DFT results

Task: estimate the r2SCAN+SOC result for NbTiSi (I4/mmm).
Answer: density of states within about 0.4 eV of the Fermi level 0.612 states/eV per atom

Task: estimate the DFT (r2SCAN) result for GaAlN2 (R-3m) (at 4 GPa).
Answer: change in volume -1.481 %

Task: estimate the optB86b-vdW result for Pt₇Zn (Fm-3m).
Answer: formation energy -0.19 eV per atom

Task: estimate the r2SCAN+SOC result for Cu₅Sn (R32) (at the lattice parameters of Cu₅Ge).
Answer: density of states within about 0.2 eV of the Fermi level 0.254 states/eV per atom